DFT results

compound & space group & system & method & result \\
\hline
SnNb5Ge2 & Fmmm, No. 69 & neutral interstitial Sn (Sn_{i}), supercell of 32 atoms & GGA-PBEsol & DOS near E_F (about ±0.4 eV) 0.529 states/eV per atom \\
TaFeB4 & P6/mmm & neutral Fe-on-Ta antisite, 24-atom cell & GGA-PBEsol & DOS near E_F (about ±0.4 eV) 0.478 states/eV per atom; near-E_F spin polarization 2.82 %; total magnetic moment per cell 1.924 μ_B; largest atomic spin magnetic moment 2.330 μ_B \\
6R-TaS2 & R3m & Ce substituting for Ta (site 2 of 2), 1 in 8 & BEEF-vdW & DOS near E_F (about ±0.4 eV) 0.610 states/eV per atom \\
Hf2ZrCr2N5 & R-3m & neutral N interstitial, 40-atom cell & r²SCAN & DOS near E_F (about ±0.4 eV) 0.228 states/eV per atom; near-E_F spin polarization -11.59 %; total magnetic moment per cell 21.6 μ_B; largest atomic spin magnetic moment 2.513 μ_B \\
Ga3ZnY4 & Pmm2, No. 25 & neutral Zn vacancy defect (Vac_{Zn}), supercell of 32 atoms & GGA-PBEsol & DOS near E_F (about ±0.4 eV) 1.029 states/eV per atom \\
InPdTiZr & P4mm, No. 99 & - & r²SCAN & DOS near E_F (about ±0.4 eV) 0.986 states/eV per atom \\
ordered Sn0.125Si0.875 & P21/m, No. 11 & Sn-site Al (Al_{Sn}), doped with 12.5% aluminum & r²SCAN & DOS near E_F (about ±0.4 eV) 0.117 states/eV per atom \\
In3Ag8 & C2/m, No. 12 & - & optB88-vdW & DOS near E_F (about ±0.4 eV) 0.278 states/eV per atom \\
InAu12Si & R-3, No. 148 & - & HSE & DOS near E_F (about ±0.4 eV) 0.218 states/eV per atom \\
WBe12 & I4/mmm, No. 139 & neutral Be on the W site (Be_{W}), supercell of 52 atoms & GGA-PBEsol & DOS near E_F (about ±0.4 eV) 0.147 states/eV per atom \\
PtNiNb2 & C2/m, No. 12 & - & DFT-LDA & DOS near E_F (about ±0.4 eV) 0.944 states/eV per atom \\
BiInSc4N2 & P-6m2, No. 187 & neutral Bi vacancy defect (Vac_{Bi}), supercell of 32 atoms & r²SCAN & DOS near E_F (about ±0.4 eV) 0.486 states/eV per atom \\